Simulation summary

r2SCAN meta-GGA predicts that Ru_i migration in rhombohedral YOF (#166) (q=+2) (remark: r2SCAN's barrier changed by +0.42 eV from the smaller supercell to the larger, so it may not be converged in the cell's size; In r2SCAN the search met a form with two or more host atoms on other elements' sites, 3.0 eV under the path's top; If the spin changes on the way, to 2 unpaired electrons, the barrier in r2SCAN could be as low as 4.18 eV; If the spin changes on the way, to 2 unpaired electrons, the barrier in HSE06 could be as low as 4.18 eV) has a migration barrier (within the (0 0 1) plane) of 4.84 eV and a upper bound on the migration barrier (in all three dimensions) of 5.55 eV.
r2SCAN meta-GGA gives a pair made of an O atom occupying a N lattice site and a Ge atom occupying a Ga lattice site (ON–GeGa) in GaN a transition level above valence band (+2/0) of 2.02 eV.
r2SCAN meta-GGA gives La2RhN3(101) surface (#71) (La-terminated, with N beneath) a surface energy of 1.37 J/m2.
r²SCAN+rVV10 gives C11H11NO5Zn(10-2) surface (#2) (terminated by H (out of COH2), with CH2 (out of C5H3), a half layer of H, O (out of O2H), a half layer of H, OH (out of O2H), a half layer of H, N, C4H (out of C5H3), C, ZnCH, O, 3 C, COH (out of COH2) and H beneath) a surface energy of 0.22 J/m2.
r2SCAN meta-GGA gives Sr3Ir2C(101) surface (#15) (Sr-terminated, with Ir beneath) a work function of 2.62 eV.
r2SCAN meta-GGA predicts that the (101) surface of BaMnAsF (P4/nmm) (ending in As over MnF) has a moment within spheres of topmost atoms (Mn) of 4.00 μB.
HSE06 hybrid DFT gives Zn vacancy in ZnPt3O6 (Cmmm) (remark: further charges may be stable) a transition level above valence band (0/-1) of 0.05 eV, a transition level below conduction band (0/-1) of 1.18 eV, a transition level above valence band (-1/-2) of 0.19 eV and a transition level below conduction band (-1/-2) of 1.04 eV.
r²SCAN+U predicts that the (11-1) surface of kosmochlor (NaCrSi2O6) (NaO-terminated, with SiO beneath) has a filled surface states above valence top of 0.96 eV, an empty surface states below conduction bottom of 1.15 eV and a tensile surface stress averaged over directions of 0.0 N/m.
r²SCAN with HSE06 band edges predicts that a F atom occupying a S lattice site (FS) in RhSnS (#14) (at the allowed chemical potentials that minimize its formation energy) (remark: further charges may be stable) has a formation energy with Fermi level at valence band top (charge +1) of 2.06 eV, a formation energy with Fermi level at valence band top (charge 0) of 1.67 eV and a formation energy with Fermi level at valence band top (charge -1) of 1.88 eV.
r2SCAN meta-GGA predicts that MoCoP(210) surface (#62) (P-terminated, with Mo beneath) has a work function of 4.61 eV.
r2SCAN meta-GGA predicts that alpha-MoSi2(101) surface (#139) (Si-terminated, with Mo beneath) has a tensile surface stress averaged over directions of 0.4 N/m.
r2SCAN meta-GGA predicts that MgZnO2(110) surface (#26) (MgZnO2-terminated, with MgZnO2 beneath) has a surface energy of 1.30 J/m2.
r2SCAN meta-GGA gives CaNi2O3(O2) (#59) a calculated least direct gap of 0.35 eV.
r²SCAN+U gives YCrTeO6(0001) surface (#163) (terminated by a half layer of Y, with 3 O beneath) a surface energy of 1.51 J/m2.
HSE06 hybrid DFT gives Co_i migration in Si (q=+1, unpaired electrons: 2) a migration barrier (in all three dimensions) of 0.69 eV.
r²SCAN with HSE06 band edges gives an O-site vacancy (VO) in Sr3MgPtO6 (#167) (at the allowed chemical potentials that minimize its formation energy) (remark: further charges may be stable) a formation energy with Fermi level at valence band top (charge +2) of -0.12 eV, a formation energy with Fermi level at valence band top (charge +1) of 0.29 eV and a formation energy with Fermi level at valence band top (charge 0) of 1.72 eV.